bare W(110) versus methylated amorphous SiO₂ (a model of SiOCH), with 2.8 Si-CH₃ and 1.4 OH per nm², initial uptake of tetrakis(dimethylamido)hafnium after the inhibitor bis(dimethylamino)dimethylsilane (100 Pa; a layer with a one-molecule gap in each cell wherever it stays, which leaves SiOCH with none), p_precursor = 10 Pa; transition-state theory on rev-vdW-DF2//r2SCAN+rVV10 (no better than guessing on published processes) (remark: this method missed its lab check on sticking probabilities; first steps on ideal surfaces, not a film's selectivity; one patch of a glass that a learned potential made; the slab may have a lower form; this approach missed its lab check on selectivity; uptake on SiOCH may be too high; uptake on W(110) may be too high); log10 of the uptake rate on W(110) over that on SiOCH (150 °C): 0.0; log10 of the uptake rate on W(110) over that on SiOCH (250 °C): 0.0; log10 of the uptake rate on W(110) over that on SiOCH (350 °C): 0.0